r²SCAN gives V$_4$TiC$_5$ (space group R$\bar{3}$m) (biaxial ε$_∥$ = +1%, (0001) plane) a density of states within about 0.2 eV of the Fermi level of 0.390 states/eV per atom, an energy relative to the unstrained cell of 3.772 meV/atom and a mean in-plane stress, positive in tension of 6.493 GPa.
r²SCAN-L predicts that ScPtAu2 (space group P4/mmm) (on the lattice of ScPtPd2) has a density of states within about 0.2 eV of the Fermi level of 0.819 states/eV per atom and a mean Fermi velocity of 3.031 10⁵ m/s.
optB88-vdW gives Ca$_2$Pt$_2$Zn (space group Immm) a density of states within about 0.2 eV of the Fermi level of 0.404 states/eV per atom.
LAK predicts that Zr$_3$NbMg$_2$C$_2$ (space group P3m1) has a density of states within about 0.2 eV of the Fermi level of 0.716 states/eV per atom.
r²SCAN gives Pd$_3$Zn$_2$In (space group P4/mmm) a density of states within about 0.2 eV of the Fermi level of 0.361 states/eV per atom.
OFR2 predicts that Cs2ZnCl3F2 (space group Amm2) has a density of states within about 0.2 eV of the Fermi level of 1.061 states/eV per atom.
r²SCAN predicts that MnAl (space group Pm$\bar{3}$m) ([111] axis strained uniaxially by -0.75%) has a density of states within about 0.2 eV of the Fermi level of 0.512 states/eV per atom, a mean Fermi velocity of 5.645 10⁵ m/s, a spin polarisation near the Fermi level of -35.03 % and a largest spin moment on one atom of 3.172 μB. Experiment gives unstrained MnAl (τ, P4/mmm) an ordered moment of 1.94 μB (for Mn).
r²SCAN predicts that Zr2In (space group Cmcm) (on the lattice of Ti2In) has a density of states within about 0.2 eV of the Fermi level of 0.706 states/eV per atom.
GGA-PBEsol predicts that Ta2Ni (space group I4/mmm) has a density of states within about 0.2 eV of the Fermi level of 0.946 states/eV per atom, a mean Fermi velocity of 3.869 10⁵ m/s, an elastic constant C11 of 268.9 GPa, an elastic constant C12 of 183.1 GPa, an elastic constant C13 of 186.4 GPa and an elastic constant C33 of 313.5 GPa.
r²SCAN+rVV10 gives Re$_3$S$_4$Te$_2$ (space group P3m1) a density of states within about 0.2 eV of the Fermi level of 0.741 states/eV per atom.
GGA-PBEsol gives Y2TeS (space group R3m) a density of states within about 0.2 eV of the Fermi level of 0.177 states/eV per atom, a mean Fermi velocity of 3.364 10⁵ m/s, a shear modulus (Hill average) of 50.11 GPa, a Young's modulus (Hill average) of 125.3 GPa, an energy relative to the P63/mmc structure of 16.80 meV/atom and a Poisson's ratio (Hill average) of 0.250.
r²SCAN predicts that AmO$_2$ (space group Fm$\bar{3}$m) ((001) in-plane biaxial strain of +2.25%, no out-of-plane cell relaxation) (remark: doubtful) has a density of states within about 0.2 eV of the Fermi level of 0.739 states/eV per atom, a mean Fermi velocity of 2.362 10⁵ m/s and a spin polarisation near the Fermi level of 100 %.
HSE06 predicts that In$_3$AuAl$_3$Ge$_2$ (space group P$\bar{6}$2m) ((10$\bar{1}$0) in-plane biaxial strain of +2.4%, no out-of-plane cell relaxation) has a density of states within about 0.2 eV of the Fermi level of 0.352 states/eV per atom and a mean in-plane stress, positive in tension of 3.282 GPa.
HSE06 gives W$_3$Au (space group Pm$\bar{3}$n) ([111] axis strained uniaxially by -1.6%) (remark: doubtful) a density of states within about 0.2 eV of the Fermi level of 0.576 states/eV per atom and an energy relative to the unstrained cell of -1.854 meV/atom.
r²SCAN gives TaCo$_4$Al$_5$ (space group P4/mmm) (biaxial ε$_∥$ = +1%, (001) plane) a density of states within about 0.2 eV of the Fermi level of 0.443 states/eV per atom, an energy relative to the unstrained cell of 2.700 meV/atom and a mean in-plane stress, positive in tension of 3.318 GPa.
r²SCAN predicts that TiW$_2$Al$_6$ (space group C222) has a density of states within about 0.2 eV of the Fermi level of 0.716 states/eV per atom.
HSE06 predicts that Pt$_3$Ag$_5$ (space group Cmmm) (applied [100]–[010] shear of +6.75%) has a density of states within about 0.2 eV of the Fermi level of 0.356 states/eV per atom, an energy relative to the unstrained cell of 14.52 meV/atom and a shear stress of 4.096 GPa.
optB88-vdW predicts that RuCu$_3$Al$_6$ (space group P3m1) (applied [1$\bar{1}$00]–[0001] shear of +2.4%) has a density of states within about 0.2 eV of the Fermi level of 0.204 states/eV per atom.
r²SCAN gives Cu$_2$SnTe$_3$ (space group Imm2) (at a pressure of 2 GPa) a density of states within about 0.2 eV of the Fermi level of 0.080 states/eV per atom.
r²SCAN gives Mg$_2$NiLi (space group Fm$\bar{3}$m) a density of states within about 0.2 eV of the Fermi level of 0.460 states/eV per atom, a mean Fermi velocity of 6.812 10⁵ m/s, a shear modulus (Hill average) of 33.26 GPa, a Young's modulus (Hill average) of 83.60 GPa, an elastic constant C11 of 85.40 GPa and an elastic constant C12 of 43.25 GPa.
rev-vdW-DF2 gives Nb$_2$GeSe$_2$ (space group R$\bar{3}$m) ([1$\bar{1}$00] axis strained uniaxially by -2.4%) a density of states within about 0.2 eV of the Fermi level of 0.604 states/eV per atom, an energy relative to the unstrained cell of 3.530 meV/atom and a uniaxial stress, positive in tension of -2.230 GPa.
TM gives TaNbSn4 (space group I422) (+4.5% biaxial strain in the (110) plane) a density of states within about 0.2 eV of the Fermi level of 0.635 states/eV per atom.
vdW-DF predicts that Ag$_2$CuIn$_3$ (space group P3m1) has a density of states within about 0.2 eV of the Fermi level of 0.325 states/eV per atom.
WC predicts that TaCoNi2 (space group Amm2) (+1.5% biaxial strain in the (001) plane) has a density of states within about 0.2 eV of the Fermi level of 0.435 states/eV per atom.